Q: What does SOGGA give for the neutral Ba self-interstitial in BaGa₃Si (I4mm) (45-atom cell, from the pure elements) (remark: doubtful: it includes the strain energy of another functional's geometry)?
A: The defect formation energy is 2.91 eV.

Q: What does r2SCAN give for the (101) surface of ZrCr2Al4 (I4/mmm) (3.9 Å film)?
A: The surface energy γ is 1.68 J/m^2.

Q: What does HSE06 give for substitutional O on the S site in Mg₄STe₃ (Pmn2₁) (1 in 4) (remark: doubtful: it includes the strain energy of another functional's geometry)?
A: The substitution energy E_sub is -1.44 eV.

Task: estimate the LDA result for the (11-20) surface of YScPd2Ga2 (P-3m1) (8.8 Å film) (remark: doubtful: it includes the strain energy of another functional's geometry).
Answer: surface energy γ 1.73 J/m^2

Q: What does HSE06 give for the (110) facet of Mo₈Ru (I4/mmm) (13.2 Å film)?
A: The E_vac − EF is 4.82 eV.

Task: estimate the r2SCAN+rVV10+SOC result for P₂RuSc₆ (P-62m).
Answer: N(E) within ~0.2 eV of EF 1.112 states/eV per atom

Q: What does r2SCAN give for the (100) surface of Sr4CaS5 (I4/mmm) (8.4 Å film)?
A: The IP is 4.38 eV.

Task: estimate the r2SCAN+rVV10 result for substitutional Cd on the Ga site in orthorhombic lanthanum gallate (Pnma) (1 in 8).
Answer: cell spin magnetic moment 1 Bohr magnetons and highest spin moment of any atom 0.142 Bohr magnetons

Task: estimate the LDA result for the (101) facet of Co₅GeSi₄ (P4/m) (9.7 Å film).
Answer: E_vac − EF 4.77 eV

Task: estimate the PET-OMat-S (machine-learned potential) result for substitutional Bi on the Au site in AuMn₂S₄ (Fd-3m) (1 in 4).
Answer: substitution energy E_sub 1.12 eV

Task: estimate the DD-PBE0 result for Br₄I₂K₂Te (C2/m).
Answer: calculated maximum gap around the Fermi energy 3.085 eV and calculated highest occupied to lowest unoccupied eigenvalue gap 3.085 eV

Task: estimate the PET-OMat-S (machine-learned potential) result for the (10-11) facet of Ag₂As₂CaLi₂ (R-3m) (3.7 Å film).
Answer: surface energy γ 0.80 J/m^2